DFT results

r2SCAN, for one domain at 0 K gives Ac3AlS6 (space group Cmc21) an absolute c-axis piezoelectric strain coefficient d_33 of 0.2 pC/N.
r2SCAN gives tetragonal ruthenium aluminum silicide Ru3Al2Si2 (space group #139) a mass density of 7.60 g cm⁻³, a signed distance to the hull of all other phases (positive above) of 88 meV/atom, a cohesive energy of the solid of 5.71 eV/atom and an electronic DOS g(E_F) of 0.11 per eV per atom.